Calculated properties

HfNb₂C₃ (space group P3̄m1, no. 164), substitutional Mo on the Nb site, 1 in 8
functional: vdW-DF3-opt1
average DOS within approximately ±0.4 eV of the Fermi level: 0.307 states/eV per atom

Mg2Sc2Pt3 (space group R-3m), neutral Pt-on-Sc antisite, 49-atom cell
functional: DFT-HSE06
average DOS within approximately ±0.4 eV of the Fermi level: 0.386 states/eV per atom

AlB2-type NbB2 (space group P6/mmm)
functional: vdW-DF
average DOS within approximately ±0.4 eV of the Fermi level: 0.372 states/eV per atom

TaAu₅ (space group Amm2, no. 38), substitutional Mo on the Ta site, 1 in 6
functional: HISS
average DOS within approximately ±0.4 eV of the Fermi level: 0.384 states/eV per atom

Ag₅Cu₂ (space group C2/m, no. 12), neutral Ag antisite on the Cu site, 35-atom cell
functional: DFT-r2SCAN
average DOS within approximately ±0.4 eV of the Fermi level: 0.275 states/eV per atom

LaYS₂ (space group R3̄m, no. 166), neutral La monovacancy, 28-atom cell
functional: DFT-PBEsol
average DOS within approximately ±0.4 eV of the Fermi level: 0.419 states/eV per atom

BaLaAu2Zn2 (space group P-3m1), Ga substituting for Zn, 1 in 8
functional: AM05
average DOS within approximately ±0.4 eV of the Fermi level: 0.698 states/eV per atom

AuBe5-type UPt₅, substitutional Au on the Pt site (6-fold site), 5% Au
functional: HISS
average DOS within approximately ±0.4 eV of the Fermi level: 0.410 states/eV per atom
spin polarization near the Fermi level: 0.93 %
total magnetization of the cell: 7.973 μ_B
largest atomic spin magnetic moment: 1.948 μ_B

MoW2Al3O12 (space group C2/m)
functional: SCAN
remark: doubtful: the cells may differ in a second way, such as a distortion that only some of them made, so their differences needn't come from the stated change
average DOS within approximately ±0.4 eV of the Fermi level: 0.183 states/eV per atom

Ag₉ZnIn₂ (space group P4/mmm, no. 123)
functional: r²SCAN+D3(BJ)+SOC
average DOS within approximately ±0.4 eV of the Fermi level: 0.289 states/eV per atom

SrPd₄In (space group F4̄3m, no. 216), substitutional Au on the Pd site, 1 in 16
functional: DFT-PBEsol
average DOS within approximately ±0.4 eV of the Fermi level: 0.437 states/eV per atom

VPd₉Sn₂ (space group P4/mmm, no. 123)
functional: DFT-r2SCAN
average DOS within approximately ±0.4 eV of the Fermi level: 0.475 states/eV per atom
spin polarization near the Fermi level: 35.41 %
largest atomic spin magnetic moment: 1.628 μ_B

Pd₃Ni₃Ag₂Sn₄ (space group P2/m, no. 10), neutral Ag monovacancy (site 2 of 2), 24-atom cell
functional: HISS
average DOS within approximately ±0.4 eV of the Fermi level: 0.251 states/eV per atom

CoNi₂CuAl₄ (space group R3̄m, no. 166), substitutional Ag on the Ni site, 1 in 8
functional: r²SCAN-L
average DOS within approximately ±0.4 eV of the Fermi level: 0.390 states/eV per atom

Pd₂P (space group Fm3̄m, no. 225), substitutional Pt on the Pd site, 1 in 16
functional: DFT-HSE06
average DOS within approximately ±0.4 eV of the Fermi level: 0.523 states/eV per atom

Sr₄PdAu₃ (space group Pmm2, no. 25)
functional: N12
average DOS within approximately ±0.4 eV of the Fermi level: 0.510 states/eV per atom

PdNi5PtGe4 (space group P3m1), Al substituting for Ge (8-fold site), 1 in 12
functional: r²SCAN+SOC
average DOS within approximately ±0.4 eV of the Fermi level: 0.530 states/eV per atom

Sc₄PtCu₂Al (space group R3̄m, no. 166)
functional: optB86b-vdW
average DOS within approximately ±0.4 eV of the Fermi level: 0.692 states/eV per atom

TiMo3Se8 (space group Pmm2), As substituting for Se (site 3 of 4), 1 in 16
functional: DFT (LDA)
average DOS within approximately ±0.4 eV of the Fermi level: 0.518 states/eV per atom

Nb₃VMo₂Al₂ (space group C2, no. 5)
functional: DFT-r2SCAN
average DOS within approximately ±0.4 eV of the Fermi level: 1.046 states/eV per atom
ΔH_mix relative to V₂MoAl (Ama2) and Nb₂MoAl (Ama2): 15.18 meV/atom

Ti₇WC₆N₂ (space group Pm, no. 6), substitutional Mo on the Ti site (site 1 of 7), 1 in 14
functional: DFT-r2SCAN
average DOS within approximately ±0.4 eV of the Fermi level: 0.325 states/eV per atom

Ba₃SnN (space group P6₃/mmc, no. 194), neutral Ba monovacancy, 30-atom cell
functional: DFT-r2SCAN
average DOS within approximately ±0.4 eV of the Fermi level: 0.921 states/eV per atom

LaZrTaN3 (space group P21/m)
functional: DFT-HSE06
average DOS within approximately ±0.4 eV of the Fermi level: 0.241 states/eV per atom

Co₂Al₅ (space group P6₃/mmc, no. 194), substitutional Au on the Al site (next to 6 Al and 6 Co), 1 in 20
functional: r²SCAN+SOC
remark: doubtful: the average over energy may be far from the value at the Fermi level itself, and can even change the other way
average DOS within approximately ±0.4 eV of the Fermi level: 0.336 states/eV per atom

Mn₂Co₅Ni (space group Cmmm, no. 65)
functional: vdW-DF-cx
average DOS within approximately ±0.4 eV of the Fermi level: 1.486 states/eV per atom
spin polarization near the Fermi level: 38.14 %
largest atomic spin magnetic moment: 2.073 μ_B

rock-salt InAs (space group Fm-3m), Si substituting for In, 25% Si
functional: DFT-r2SCAN
average DOS within approximately ±0.4 eV of the Fermi level: 0.389 states/eV per atom

Fe₅Co₃B₄ (space group Amm2, no. 38), substitutional Ru on the Fe site (next to 4 B, 5 Co and 6 Fe), 1 in 15
functional: DFT-r2SCAN
average DOS within approximately ±0.4 eV of the Fermi level: 0.552 states/eV per atom
spin polarization near the Fermi level: -48.08 %
total magnetization of the cell: 45.88 μ_B
largest atomic spin magnetic moment: 2.731 μ_B

HfZr4N5 (space group I4/mmm)
functional: DFT-r2SCAN
average DOS within approximately ±0.4 eV of the Fermi level: 0.312 states/eV per atom

Sc₄TiAl₃ (space group P4/mmm, no. 123), neutral Ti monovacancy, 32-atom cell
functional: DFT-HSE06
average DOS within approximately ±0.4 eV of the Fermi level: 0.387 states/eV per atom
spin polarization near the Fermi level: -4.16 %
total magnetization of the cell: 9.614 μ_B
largest atomic spin magnetic moment: 1.925 μ_B

Ta₂AlC MAX phase (space group P6₃/mmc, no. 194), substitutional Ag on the Ta site, 1 in 16
functional: r²SCAN+SOC
average DOS within approximately ±0.4 eV of the Fermi level: 0.307 states/eV per atom

NiPdIr₄Si₄ (space group C2/m, no. 12)
functional: WC
average DOS within approximately ±0.4 eV of the Fermi level: 0.442 states/eV per atom

A15 Nb₃Ge (space group Pm3̄n, no. 223), substitutional Sc on the Nb site, 16.7% Sc
functional: DFT-r2SCAN
average DOS within approximately ±0.4 eV of the Fermi level: 1.043 states/eV per atom